Task: estimate the DD-PBE0 on HSE06 geometries result for a Ca substitutional on Zr neighboring a Cl substitutional on O in monoclinic ZrO2 in P21/c, no. 14 (charge -2, spin 1/2, on the O site with 3 Zr at a mean 2.09 Å, about C1 symmetry, nucleus: Zr with 7 O at 2.07 to 2.29 Å, 3.11 Å from the atom with the most spin) (remark: hardly checked against measurements for such a metal; the orbital term is left out, and may be large; the isotropic part lacks core polarization).
Answer: ⁹¹Zr dipolar hyperfine term T (A∥ = a_iso + 2T) -7.49 MHz